Calculated properties

(CH3)3CNH2(ads) → CH3C(CH2)(CH3)NH2(ads) + H(ads) on Rh(111) at a CH2CHCH2 precoverage of 3.0 nm⁻², simulation cell of 1.01 nm² in the surface plane by r2SCAN+rVV10//rev-vdW-DF2 (remark: the same calculation in rev-vdW-DF2 missed its lab check on clean surfaces' barriers; any barrier to entering the layer is left out; the slab's lower magnetic state isn't used) -> apparent activation energy relative to the gas-phase reactant -0.08 eV
adsorbate-free Ir (111) facet, C atom (bonded to 3 H and C) of intact adsorbed (1,5-cyclooctadiene)(ethylcyclopentadienyl)iridium, surface coverage 0.63 nm⁻² by r2SCAN ΔSCF on r2SCAN+rVV10 geometries (remark: not checked against measurements; partly dissociated, with a bond stretched by over 18%; a charge-transfer final state, so the main line may lie higher) -> core-level C 1s binding-energy shift (relative to C bonded to 3 H and C in gaseous Ir(EtCp)(cod), after adding the adsorbate-free surface's work function) -0.17 eV, final-state (screening) part of the C 1s shift (relative to C bonded to 3 H and C in gaseous Ir(EtCp)(cod), after adding the adsorbate-free surface's work function) -1.43 eV